Simulation summary

Compound, Case, Theory, Mean Fe-N bond length [Å], Nearest N–H distance between neighboring molecules [Å], Nearest S–C distance between neighboring molecules [Å], Nearest C–H distance between neighboring molecules [Å], Nearest Fe–C distance between neighboring molecules [Å]
solid Fe(phen)2(CNS)2, "molecular crystal, space group Pbcn, 4 formula units per primitive cell", rev-vdW-DF2, 2.136, 2.43, 3.23, 2.58, 4.20